Calculated properties

Compound & Space group & Theory & Electron band mass [m₀] \\
\hline
NbCl$_3$Br & C2/m, #12 & rev-vdW-DF2 & 1.92 \\
BaSb$_2$B$_2$O$_7$ & R32, #155 & PBEsol+D3(BJ) & 0.61 \\